rhombohedral Ga₂NAs (R3m, no. 160), (112̄0)-oriented surface, 5.4 Å thick layer by PET-MAD-S 1.6 (machine-learned potential) → surface energy γ 0.50 J/m2
monoclinic In₅GaSe₅S (Cm, no. 8), two-dimensional crystal, 1L by PBE+D3(BJ) (remark: doubtful) → ionisation energy 5.91 eV
orthorhombic AlGa₂As₃ (Cmc2₁, no. 36), (010)-oriented surface, 6.9 Å thick layer by r²SCAN → computed electronic band gap 1.66 eV
hexagonal Sc₂Al (P6₃/mmc, no. 194) by LDA (remark: doubtful: it includes the strain energy of another functional's geometry) → formation energy -0.35 eV per atom
double perovskite strontium magnesium tungstate (I4/m, no. 87), (100)-oriented surface, 5.5 Å thick layer by LDA → E_vac − E_CBM 2.48 eV
orthorhombic Ta₄Nb₄C₇P (Imm2, no. 44) by PBE → atomic volume 12.2 Å3/atom
marcasite iron ditelluride, (001)-oriented surface, 9.7 Å thick layer by PET-MAD-S 1.6 (machine-learned potential) → surface energy γ 1.06 J/m2
orthorhombic Ta₂MoSi₆ (C222, no. 21), (001)-oriented surface, 6.5 Å thick layer by PBEsol → surface energy γ 2.54 J/m2
hexagonal ZrN (zirconium mononitride) (P6₃/mmc, no. 194), (101̄0)-oriented surface, 8.2 Å thick layer by PBEsol → E_vac − E_F 3.41 eV; vs measured: ZrN (Fm-3m): work function 3.9 eV
tetragonal ordered Hf₀.₅Zr₀.₅O₂ (I4₁/a, no. 88), (110)-oriented surface, 3.6 Å thick layer by PBE → ionisation energy 6.21 eV
hexagonal TiSiC₂ (P6₃mc, no. 186) by PBEsol → G_VRH 76.10 GPa, E_VRH 200.9 GPa, C11 342.8 GPa, C12 124.7 GPa
SnSi3 (P-4m2), neutral Si vacancy (next to 2 Si and 2 Sn), 32-atom cell by PBE → average outward displacement of the defect's nearest neighbors -0.182 Å, greatest distance moved by any host atom 0.452 Å
alpha-titanium (P6₃/mmc, no. 194), (0001)-oriented surface, 13.8 Å thick layer by PBE → surface energy γ 1.97 J/m2; vs measured: Ti (P63/mmc): mean surface energy 1.7 J/m²
trigonal ordered Mg₀.₅Zn₀.₅O (P3m1, no. 156), (112̄0)-oriented surface, 6.5 Å thick layer by PBEsol → surface energy γ 1.23 J/m2
tetragonal LaVO4 (I41/amd), N substituting for O, 4.17% N by LDA → total spin magnetic moment of the cell 1 μB, max. atomic spin moment m_s 0.844 μB
rhombohedral ordered Hg₀.₈Zn₀.₂S (R3m, no. 160), (112̄0)-oriented surface, 4.2 Å thick layer by r²SCAN+D3(BJ) → computed minimum direct band gap 1.670 eV